Simulation summary

formula; space group; system; functional; remark; result
ZrMoS4; Pmma; sheet, 1 layer; PBE+D3(BJ); -; work function Φ 6.11 eV
TiMoC; P3m1; neutral Mo-on-Ti antisite, 27-atom cell; PBE; -; "average outward displacement of the defect's nearest neighbors 0.018 Å; maximum change in position of a host atom 0.018 Å"
rhombohedral gallium fluoride; -; neutral F monovacancy (VF), 32-site supercell; WC; doubtful; "total spin moment per cell 0.481 Bohr magnetons; maximum site-projected spin moment 0.136 Bohr magnetons"
ordered W0.5Mo0.5Te2; Cm; -; LDA; doubtful; electron band mass 0.46 m₀
AgIn; P3m1; -; PBE; -; "density of electronic states g(E) within roughly 0.2 eV on either side of the Fermi level 0.340 states/eV per atom; average v_F 10.21 10⁵ m/s"
1T-titanium diselenide; -; two-dimensional crystal, thickness 1 layer; PBE; -; density of electronic states g(E) within roughly 0.2 eV on either side of the Fermi level 0.304 states/eV per atom
ordered Al0.75In0.25As; P-43m; -; PW91; -; E_f -0.45 eV per atom
CoFePd4; Cm; -; r2SCAN; -; net spin moment 1.09 μB per atom